Calculated properties

Au3Ag2Cu2Al2 [P3m1]; revPBE; density of states within about 0.2 eV of the Fermi level 0.278 states/eV per atom
nickel magnesium germanide Ni₄MgGe [P-6m2], at 15 GPa; vdW-DF; volume 12 Å³ per atom
Sn2ZrTiO6 [Fm-3m], on the lattice of Pb2ZrTiO6; DFT (PBEsol); calculated smallest direct gap 1.714 eV
magnesium tin bromide Mg₂SnBr₆, isolated sheet, +3% biaxial strain in its plane; DFT (PBE); calculated band gap 2.9 eV
BiPbSbTe₄ [I-4m2], at 3 GPa; r2SCAN meta-GGA; change in volume -6.426 %
GeSe [P63/mmc]; SCAN (remark: doubtful: it includes the strain energy of another functional's geometry); energy relative to the Pnma structure 82.45 meV/atom
CaF2-type cobalt disilicide, +2.4% biaxial strain in the (001) plane, other dimensions held; WC; density of states within about 0.2 eV of the Fermi level 0.375 states/eV per atom; mean Fermi velocity 6.996 10⁵ m/s
silica (SiO₂) [P6₂22], +2% biaxial strain in the (0001) plane, other dimensions held; BKS (force field); energy relative to the unstrained cell 12.07 meV/atom; mean in-plane stress, positive in tension 6.802 GPa
Ga2AlSbN2As2 [P3m1]; DFT (PBE); calculated band gap 0.0 eV
BAl₂As₂Sb [Cm]; MACE-MPA-0+D3(BJ) (machine-learned potential) (remark: without LO-TO splitting); top optical phonon 441 cm⁻¹
intermetallic LiCdBi [F-43m], on the lattice of LiMgBi; DFT (PBEsol); bulk modulus 41 GPa
α-MoO3 [Pnma]; rVV10; energy of formation -2.1 eV per atom [lab value: formation enthalpy -712 kJ/mol (298 K)]
β-Si3N4 [P63/m]; r2SCAN meta-GGA; elastic Debye temperature 973.7 K [lab value: Si3N4 (phase not stated): Debye temperature 1248 K]
B₄N₃P [R-3m], +4.5% shear strain between [1-100] and [11-20]; PBE+D3(BJ); mean electron mass 0.65 electron masses
HfZr3O8 [P-4m2], -1.5% biaxial strain in the (001) plane; DFT (PBEsol); volume 11 Å³ per atom
TaK₂SbO₆ [P4/mmm]; SevenNet-l3i5 (machine-learned potential); bulk modulus 161 GPa